{"formula": "Mo₄W₂Si₃", "sg": "C2, monoclinic", "xc": "TPSS", "remark": "doubtful: it includes the strain energy of another functional's geometry", "ΔE_mix vs. P3̄1m W₂Si and P3̄1m Mo₂Si [meV per atom]": -6.221}
{"formula": "VSn2", "sg": "P6222", "case": "(0001) surface, 7.3 Å film", "xc": "PBEsol", "electronic density of states near the Fermi level (within about 0.2 eV) [states/eV per atom]": 1.163, "spin polarization near the Fermi level [%]": 38.26, "maximum atom-resolved spin moment [μB]": 2.159}
{"formula": "LaIrRhSb₂(100)", "sg": "P4/nmm, tetragonal", "case": "4.6 Å thin film", "xc": "PBEsol", "electronic density of states near the Fermi level (within about 0.2 eV) [states/eV per atom]": 0.412}
{"formula": "CaZnIn5", "sg": "P4/mmm", "case": "Na substituting for Ca, 1 in 4", "xc": "rev-vdW-DF2", "remark": "doubtful: it includes the strain energy of another functional's geometry", "substitutional energy [eV]": 1.03}
{"formula": "TiVInC", "sg": "P63mc", "xc": "r²SCAN", "a-axis length [Å]": 3.073, "lattice parameter c [Å]": 13.80}
{"formula": "CdHg2ZnS4", "sg": "I-42m", "case": "(100) surface, 8.6 Å film", "xc": "r²SCAN", "calculated direct gap Eg,dir [eV]": 1.304}
{"formula": "MnRhAs(112̄0)", "sg": "P6₃mc, hexagonal", "case": "8.1 Å thin film", "xc": "MS1", "work function φ [eV]": 4.59}
{"formula": "La₂Pt₃PdSn₂(112̄0)", "sg": "P3m1, trigonal", "case": "4.6 Å thin film", "xc": "AM05", "electronic density of states near the Fermi level (within about 0.2 eV) [states/eV per atom]": 0.592}
{"formula": "Ba3Fe2InO9", "sg": "P-3m1", "case": "Cu substituting for Fe, 1 in 4", "xc": "r2SCAN+rVV10", "electronic density of states near the Fermi level (within about 0.4 eV) [states/eV per atom]": 0.322, "spin polarization near the Fermi level [%]": -16.80, "total magnetization of the cell [μB]": 11.48, "maximum atom-resolved spin moment [μB]": 2.773}
{"formula": "PtSbTe", "sg": "P213", "case": "(001) surface, 13.1 Å film", "xc": "r2SCAN+SOC", "remark": "doubtful: it includes the strain energy of another functional's geometry", "E_surf [J m⁻²]": 0.38}
{"formula": "At", "sg": "Cmce", "xc": "r2SCAN+D3(BJ)", "atomic volume [Å3/atom]": 45.5}
{"formula": "Lu₂Cu₂In(100)", "sg": "P4/mbm, tetragonal", "case": "3.6 Å thin film", "xc": "PBEsol", "work function φ [eV]": 3.30}
{"formula": "MnGaAl", "sg": "Amm2, orthorhombic", "xc": "r2SCAN+rVV10", "electronic density of states near the Fermi level (within about 0.4 eV) [states/eV per atom]": 0.437, "spin polarization near the Fermi level [%]": -18.11, "maximum atom-resolved spin moment [μB]": 2.373}
{"formula": "Ba₄FeCuO₄F₄", "sg": "Cmmm, orthorhombic", "xc": "HSE06", "remark": "doubtful", "maximum atom-resolved spin moment [μB]": 3.441}
{"formula": "Mg₂CdS₂Se(100)", "sg": "Cmc2₁, orthorhombic", "case": "18.5 Å thin film", "xc": "r2SCAN+D4", "remark": "doubtful: it includes the strain energy of another functional's geometry", "E_surf [J m⁻²]": 0.69}
{"formula": "InSb₃S₂Te₄", "sg": "P1, triclinic", "case": "neutral Te vacancy (next to 1 S, 3 Sb and 2 Te), 30-atom simulation cell", "xc": "HSE06+D3(BJ)", "calculated largest gap near EF [eV]": 0.448, "calculated energy separation between the highest filled and lowest empty states [eV]": 0.000}